{"formula": "TiNb4Se8", "sg": "P63/mmc, No. 194", "xc": "r2SCAN+rVV10", "crystal density [g cm⁻³]": 6.51, "energy above the lowest-energy combination of other phases [meV atom⁻¹]": -18, "energy of cohesion [eV/atom]": 5.25, "density of states at the Fermi level [per eV per atom]": 0.38}
{"formula": "monazite-type calcium selenate", "measured": "CaSeO4 (tetragonal, I41/a): density = 3.93 g/cm³", "xc": "r2SCAN meta-GGA", "crystal density [g cm⁻³]": 3.87, "energy above the lowest-energy combination of other phases [meV atom⁻¹]": 8, "energy of cohesion [eV/atom]": 4.47}
{"formula": "Ba2WS5", "sg": "C2/m, No. 12", "xc": "r2SCAN meta-GGA", "crystal density [g cm⁻³]": 4.59, "energy above the lowest-energy combination of other phases [meV atom⁻¹]": 142, "energy of cohesion [eV/atom]": 4.78}
{"formula": "Mn2FeCo", "sg": "P4mm, No. 99", "xc": "r2SCAN meta-GGA", "crystal density [g cm⁻³]": 7.55, "energy above the lowest-energy combination of other phases [meV atom⁻¹]": 12, "energy of cohesion [eV/atom]": 4.12, "density of states at the Fermi level [per eV per atom]": 0.26}